the reaction MoCp2* → Mo(cyclo[CCHCHCHCH])(Cp)* + H* on Si-terminated hexagonal MoSi2(10-11) was studied in harmonic transition-state theory on RPBE//rev-vdW-DF2 (remark: the surface itself rearranges; a lower path, on which other bonds change too, may exist; a much lower path may exist), where its log₁₀ of the forward rate constant kf (s⁻¹) at 200 °C equals 2.1, its log₁₀ of the forward rate constant kf (s⁻¹) at 300 °C equals 4.3 and its log₁₀ of the forward rate constant kf (s⁻¹) at 400 °C equals 5.8.

Within harmonic transition-state theory on r2SCAN+rVV10//rev-vdW-DF2, breakdown of RhCl(CO)2* into RhCl(CO)* and CO* on an Rh(211) surface carrying a preadsorbed Cl layer of 5.6 atoms per nm² (surface cell area 1.07 nm²) (remark: the same calculation in rev-vdW-DF2 missed its lab check on clean surfaces' barriers; the layer rearranges into a higher form than its reference, and a lower one may exist; the slab's lower magnetic state isn't used; may be too fast, as any rise to the separated fragments isn't counted) is found to have a log₁₀ of the forward rate constant kf (s⁻¹) at 200 °C of 9.1, a log₁₀ of the forward rate constant kf (s⁻¹) at 300 °C of 9.7 and a log₁₀ of the forward rate constant kf (s⁻¹) at 400 °C of 10.1.

the reaction NiCl2* + Si* → NiCl* + SiCl* on Ni/Si-terminated NiSi(111) precovered with 2.6 Si per nm² (1.16 nm² cell) was studied in harmonic transition-state theory on optB88-vdW//rev-vdW-DF2 (remark: the same calculation in rev-vdW-DF2 missed its lab check on clean surfaces' barriers; it may split as it lands; may be too fast, as any rise to the separated fragments isn't counted), where its common logarithm of the rate constant of the forward reaction in s⁻¹ per site, at 200 °C and unit coverages equals 8.2, its common logarithm of the rate constant of the forward reaction in s⁻¹ per site, at 300 °C and unit coverages equals 8.9 and its common logarithm of the rate constant of the forward reaction in s⁻¹ per site, at 400 °C and unit coverages equals 9.5.

the bond-breaking step that turns adsorbed SiFI into adsorbed SiF plus iodine adatom on Co/Si-terminated CoSi2(110) was studied in harmonic transition-state theory on optB88-vdW//rev-vdW-DF2 (remark: the same calculation in rev-vdW-DF2 missed its lab check on barriers), where its log₁₀ of the forward rate constant kf (s⁻¹) at 200 °C equals 9.5, its log₁₀ of the forward rate constant kf (s⁻¹) at 300 °C equals 10.0, its log₁₀ of the forward rate constant kf (s⁻¹) at 400 °C equals 10.4 and its log10 of the backward rate constant in site⁻¹ s⁻¹ at 300 °C and unit coverages equals 6.0.

Within harmonic transition-state theory on rev-vdW-DF2, the reaction Hf(NH2)(HI)I3* → Hf(NH2)I3* + HI* on Hf/N-terminated HfN(100) (remark: this method missed its lab check on barriers; freeing the products takes more than this barrier; only an estimate, as no saddle converged; a reactant or product has no intact minimum) is found to have a log₁₀ of the forward rate constant kf (s⁻¹) at 200 °C of 10.8, a log₁₀ of the forward rate constant kf (s⁻¹) at 300 °C of 11.1 and a log₁₀ of the forward rate constant kf (s⁻¹) at 400 °C of 11.3.

the reaction Al(N(CH3)2)3* + ZrCp2Cl2* → Al(N(CH3)2)3Cl* + ZrCp2Cl* on Al-terminated D023-ZrAl3(110) was studied in harmonic transition-state theory on optB88-vdW//rev-vdW-DF2 (remark: the same calculation in rev-vdW-DF2 missed its lab check on barriers), where its common logarithm of the rate constant of the forward reaction in s⁻¹ per site, at 200 °C and unit coverages equals -0.6, its common logarithm of the rate constant of the forward reaction in s⁻¹ per site, at 300 °C and unit coverages equals 1.7, its common logarithm of the rate constant of the forward reaction in s⁻¹ per site, at 400 °C and unit coverages equals 3.2 and its log10 of the backward rate constant in site⁻¹ s⁻¹ at 300 °C and unit coverages equals 1.7.

Within harmonic transition-state theory on r2SCAN+rVV10//rev-vdW-DF2, the reaction CH3CH2I* → C2H5* + I* on Ir(111) precovered with 2.9 PF3 per nm² (1.03 nm² cell) (remark: the same calculation in rev-vdW-DF2 missed its lab check on clean surfaces' barriers) is found to have a log₁₀ of the forward rate constant kf (s⁻¹) at 200 °C of 6.6, a log₁₀ of the forward rate constant kf (s⁻¹) at 300 °C of 7.6, a log₁₀ of the forward rate constant kf (s⁻¹) at 400 °C of 8.4 and a log10 of the backward rate constant in site⁻¹ s⁻¹ at 300 °C and unit coverages of -4.3.

Within harmonic transition-state theory on rev-vdW-DF2, the reaction Ni(dmap)2* → Ni(dmap)* + dmap* on Al/Ni-terminated NiAl(110) precovered with 7.3 CH3 per nm² (1.64 nm² cell, dmap: 1-dimethylamino-2-propoxide) (remark: this method missed its lab check on clean surfaces' barriers; only an estimate, as no saddle converged; may be too fast, as any rise to the separated fragments isn't counted; DFT didn't follow the whole path) is found to have a log₁₀ of the forward rate constant kf (s⁻¹) at 200 °C of -8.3, a log₁₀ of the forward rate constant kf (s⁻¹) at 300 °C of -4.6, a log₁₀ of the forward rate constant kf (s⁻¹) at 400 °C of -2.1 and a decadic logarithm of the reactive sticking coefficient at 300 °C in the absence of blocking by the layer of -16.3.

Within harmonic transition-state theory on r2SCAN+rVV10//rev-vdW-DF2, c-[C(CH2O)CHCHCHCH]* + O* → c-[C(CHO)CHCHCHCH]* + OH* on Pt(111) (remark: the same calculation in rev-vdW-DF2 missed its lab check on barriers) is found to have a common logarithm of the rate constant of the forward reaction in s⁻¹ per site, at 200 °C and unit coverages of -0.2, a common logarithm of the rate constant of the forward reaction in s⁻¹ per site, at 300 °C and unit coverages of 2.2, a common logarithm of the rate constant of the forward reaction in s⁻¹ per site, at 400 °C and unit coverages of 3.8 and a log10 of the backward rate constant in site⁻¹ s⁻¹ at 300 °C and unit coverages of -2.5.

Within harmonic transition-state theory on r2SCAN+rVV10//rev-vdW-DF2, the bond-breaking step that turns adsorbed CH3CH2CH2C into adsorbed CH3CH2CHC plus hydrogen adatom on Al/Ru-terminated RuAl(110) (remark: the same calculation in rev-vdW-DF2 missed its lab check on barriers; the slab's lower magnetic state isn't used) is found to have a log₁₀ of the forward rate constant kf (s⁻¹) at 200 °C of 8.9, a log₁₀ of the forward rate constant kf (s⁻¹) at 300 °C of 9.6, a log₁₀ of the forward rate constant kf (s⁻¹) at 400 °C of 10.2 and a log10 of the backward rate constant in site⁻¹ s⁻¹ at 300 °C and unit coverages of 8.1.

the reaction Sc(cyclo[C(CH2)CHCHCHCH])(MeCp)2* → Sc(MeCp)2* + cyclo[C(CH2)CHCHCHCH]* on Sc/Si-terminated ScSi(010) (axes c < a < b) was studied in harmonic transition-state theory on optB88-vdW//rev-vdW-DF2 (remark: the same calculation in rev-vdW-DF2 missed its lab check on barriers; an adsorbate's ring lies on the surface, and has nearly left its metal), where its log₁₀ of the forward rate constant kf (s⁻¹) at 200 °C equals 9.7, its log₁₀ of the forward rate constant kf (s⁻¹) at 300 °C equals 10.4 and its log₁₀ of the forward rate constant kf (s⁻¹) at 400 °C equals 10.9.

the CH2C(CH)O* → CH2C(C)O* + H* step on a η2-CuAl(001) slab with Al/Cu termination, Miller indices referred to axes b < c < a was studied in harmonic transition-state theory on rev-vdW-DF2 (remark: this method missed its lab check on barriers), where its log₁₀ of the forward rate constant kf (s⁻¹) at 200 °C equals -0.6, its log₁₀ of the forward rate constant kf (s⁻¹) at 300 °C equals 1.8, its log₁₀ of the forward rate constant kf (s⁻¹) at 400 °C equals 3.5 and its log10 of the backward rate constant in site⁻¹ s⁻¹ at 300 °C and unit coverages equals 5.2.